formula, space group, method, distance to the next valence band [eV]
Li2CN2, I4/mmm, DFT (r2SCAN), 0.00
CdUO4, R-3m, DFT (r2SCAN), 0.30
LiBaLaCl6, P-31c, r2SCAN+rVV10, 0.00
PrPtF7, P2_1/c, DFT (r2SCAN), 0.00
ordered Ta0.5Nb0.5O2, I4_1md, DFT (r2SCAN), 0.00
Mg3Cd2O4(OH)2, P-3m1, r2SCAN+rVV10, 0.00
KCu4AsS4, P2_1, DFT (r2SCAN), 0.00
bertrandite Be4Si2O7(OH)2, -, DFT (r2SCAN), 0.00
RbPbInCl4, I4mm, r2SCAN+rVV10, 1.14
Cs2Pb3F8, C2/m, DFT (r2SCAN), 0.10
C13H20ClGaN2O2, P-1, r2SCAN+rVV10, 0.09
CaAg2SnS4, I222, DFT (r2SCAN), 1.76